First-principles data

| crystal | symmetry | system | method | result | measured |
|---|---|---|---|---|---|
| InGa5N6 | Cm | - | r²SCAN | density 6.272 g/cc; average nearest-neighbour interatomic distance 1.961 Å; cell length a 11.98 Å; lattice constant b 3.242 Å; lattice parameter c 7.737 Å; cell angle beta (conventional cell) 105.2 deg | - |
| stishovite (SiO2) | - | - | SevenNet-l3i5+D3(BJ) (machine-learned potential) | formation energy -2.73 eV per atom | formation enthalpy = -874.4 kJ/mol (stishovite, 298 K) |
| titanium niobium nitride (Ti3Nb2N5) | R-3m | at p = 3 GPa | GGA-PBE | mean density of states in a window of roughly ±0.2 eV centred on EF 0.428 states/eV per atom | - |
| intermetallic MnFe | Pm-3m | - | GGA-PBE | mean density of states in a window of roughly ±0.2 eV centred on EF 1.189 states/eV per atom; ⟨vF⟩ 2.969 10⁵ m/s; spin polarization near EF 50.56 %; largest local magnetic moment (spin contribution) 1.642 μ_B; direction-averaged ωp 6.180 eV; mean ρ0 × λ over crystal directions 5.601 10⁻¹⁶ Ω m² | - |